Simulation summary

FeVN2 (P-4m2), ε = -3% along [100], all other strain components zero; GGA-PBEsol; magnetic moment 0.1 μB/atom
CrI2 (P21); r²SCAN+D3(BJ); magnetic moment 0.0 μB/atom
Heusler SnCo2Ti; GGA-PBEsol; magnetic moment 0.5 μB/atom [measured: saturation moment per atom = 0.482 μB (L2_1)]
NiCo7Fe2 (P3m1), +3% (0001) biaxial strain; GGA-PBE; magnetic moment 1.7 μB/atom
CuNiCo (I4mm), [110] axis strained uniaxially by +1%; GGA-PBEsol; magnetic moment 0.7 μB/atom
calcite-type titanium(III) borate; r²SCAN; magnetic moment 0.2 μB/atom
NbHf2FeO8 (Cmm2); GGA-PBEsol; magnetic moment 0.4 μB/atom
NiCuCoTi (P4mm), in the TiCoCuAl lattice; LDA; magnetic moment 0.3 μB/atom
Na3MnNi2O6 (C2/m); PBE+U; magnetic moment 0.0 μB/atom
Zn5MnO6 (P3m1), [11-20] axis strained uniaxially by +1.5%; GGA-PBE; magnetic moment 0.4 μB/atom
CaCu5-type lanthanum pentanickel; GGA-PBEsol; magnetic moment 0.2 μB/atom
Mn3PtAs (P-4m2); GGA-PBEsol; magnetic moment 0.0 μB/atom